PET-OMAD-S (machine-learned potential) run on tetragonal CsKAgBiI2Br4 (I-4m2, #119) (remark: doubtful: the cell and its end members may not have kept one structure) finished: energy relative to the composition-weighted average of CsKAgBiBr6 and CsKAgBiI6 in their F-43m forms = 3.954 meV per atom